Calculated properties

ZnInGeN3 [P21]; r²SCAN; formation energy from the elements: -0.22 eV atom⁻¹
Ge2S4F [P2]; r²SCAN+rVV10; formation energy from the elements: -0.74 eV atom⁻¹
cubic B₄F₂₈Li₄Si₃ [I-43m, #217]; r²SCAN; formation energy from the elements: -3.23 eV atom⁻¹
orthorhombic LiN₂P [Pna2₁, #33]; r²SCAN; formation energy from the elements: -0.96 eV atom⁻¹
cubic Al₃Fe₃Ga₄ [Im-3m, #229]; r²SCAN; formation energy from the elements: 0.02 eV atom⁻¹
tetragonal CoGa₂KMnP [P4/nmm, #129]; r²SCAN; formation energy from the elements: -0.29 eV atom⁻¹
In2B3 [P21/m]; r²SCAN; formation energy from the elements: 0.05 eV atom⁻¹
monoclinic B₃BiSc₄ [Cm, #8]; r²SCAN; formation energy from the elements: -0.70 eV atom⁻¹
monoclinic Rh₂SbTe₆ [C2/m, #12], spin-unpolarized; r²SCAN+rVV10; formation energy from the elements: -0.32 eV atom⁻¹
hexagonal CGa₈ [P6₃/mmc, #194]; r²SCAN; formation energy from the elements: 0.24 eV atom⁻¹
MgHf2TaN5 [Cm], no spin; r²SCAN; formation energy from the elements: -1.57 eV atom⁻¹
orthorhombic Ca₅P₄V [Pmc2₁, #26]; r²SCAN; formation energy from the elements: -1.22 eV atom⁻¹
monoclinic GaS₅SnTa [P2₁/c, #14]; r²SCAN+rVV10; formation energy from the elements: -0.83 eV atom⁻¹
tetragonal CaNi₄Si₄ [I4/m, #87]; r²SCAN; formation energy from the elements: -0.53 eV atom⁻¹
cubic AcAuSn [F-43m, #216]; r²SCAN; formation energy from the elements: -0.88 eV atom⁻¹
MgGa2GeO6 [R3]; r²SCAN; formation energy from the elements: -2.19 eV atom⁻¹
NdNi2SbO6 [R3]; r²SCAN+U+rVV10; formation energy from the elements: -2.02 eV atom⁻¹
rhombohedral BiO₄Pt [R-3, #148]; r²SCAN+rVV10; formation energy from the elements: -0.85 eV atom⁻¹
tetragonal Co₅Ge₅LiMo₄ [I-4, #82]; r²SCAN+rVV10; formation energy from the elements: -0.18 eV atom⁻¹
rhombohedral Ga₂O₆SrTi [R3m, #160], spin-unpolarized; r²SCAN; formation energy from the elements: -2.72 eV atom⁻¹
monoclinic IrO₆Sc₂Sr [P2₁, #4]; r²SCAN; formation energy from the elements: -2.75 eV atom⁻¹
Sc3GaO4 [P3]; r²SCAN; formation energy from the elements: -3.10 eV atom⁻¹
monoclinic B₃Ni₅ [C2/c, #15]; r²SCAN; formation energy from the elements: -0.28 eV atom⁻¹
tetragonal Ag₂Bi₄La₂Pd [P4/nmm, #129]; r²SCAN+rVV10; formation energy from the elements: -0.58 eV atom⁻¹